crystal & case & theory & remark & In 3d XPS binding energy shift vs. the mean over In atoms in the defect-free film [eV] \\
\hline
underdense amorphous InGaZnO₄ of density 5.53 g/cm³ & In atom (with a share of the trapped electrons; neighbours O at 2.02, 2.21 and 2.32 Å; nearest metal Zn at 2.43 Å; 2.98 Å from the defect) at an O vacancy holding one H (charge -1; as H on metal; the missing O was bonded to 3 In and 1 Ga; nearest metals Ga at 1.9 Å, In at 2.6 Å, In at 2.7 Å, In at 3.1 Å and Ga at 3.2 Å) & HSE06 ΔSCF on r2SCAN geometries & not checked against measurements; a learned potential made the glass; metals trap two of the electrons, and in HSE06 such forms are almost never as stable as charge +1; includes a lasting rearrangement of the glass; without the cell's charged background, about 0.2 eV higher per unit of positive charge & -0.36 \\